First-principles data

r²SCAN + SOC run on zinc tantalate (No. 44) finished: VB spin splitting = 3 meV, spin-orbit-induced spin splitting in the conduction band = 18 meV, CB spin-splitting coefficient α = 0.29 eV Å
hybrid DFT (HSE06) run on KCuInCl6 (No. 5) finished: calculated lowest direct bandgap = 3.08 eV
r²SCAN+U+rVV10 run on rubidium nickel tribromide (No. 194) finished: average Bader charge of Rb = 0.87 e, average Bader charge of Ni = 1.02 e, average Bader charge of Br = -0.63 e
r²SCAN+rVV10 run on RbZnPS4 (No. 11) finished: volume per atom = 25.1 Å^3/atom